Simulation summary

clean, 2×1-reconstructed (001) face of silicon, band of the antisymmetric Si-H stretch of SiH2 bonded to Ge and Si (mixed with the Si-H stretch of SiH2 bonded to Si; one mode per cell) at the reacting site after the step Si2H6(g) → Si2H5* + H* (at the two atoms of one dimer (bare Si and bare Ge)), cell area 2.4 nm²; PBEsol (remark: the product may have lower forms); mean length of the stretching bonds: 1.499 Å
amorphous SiO2 with 4.1 OH per nm², band of the O-H stretch of OH bonded to Si (2 modes per cell) at the reacting site before the step O-H* + Si(nPr)Cl3 → O-Si(nPr)Cl2* + HCl, 1.5 nm² cell; PBEsol (remark: one small patch, and a learned potential made the glass); mean length of the stretching bonds: 0.970 Å
β-Si₃N₄(0001) with NH₂ and NH coverages of 6.0 and 6.0 nm⁻², band of the antisymmetric C-H stretch of CH3 bonded to N (the higher in wavenumber of 2 such; 3 modes per cell) at the reacting site after the step N-H* + Hf(NMe2)4 → N-Hf(NMe2)3* + HNMe2, cell area 1.5 nm²; r2SCAN+rVV10 (remark: the product may have lower forms); mean length of the stretching bonds: 1.094 Å; Cartesian force constant between the bond's two atoms (along the bond): 29.2 eV/Å²
GaN(0001) with a full mixed monolayer on the first-layer Ga atoms (75% NH₂, 25% NH₃), band of the less bonded N-H stretch of hydrogen-bonded NH2 bonded to Ga (3 modes per cell), cell area 1.0 nm²; r2SCAN+rVV10 (remark: the slab has an unscreened polarization field); mean length of the stretching bonds: 1.017 Å; Cartesian force constant between the bond's two atoms (along the bond): 39.7 eV/Å²; hydrogen-bond length from H to N: 2.34 Å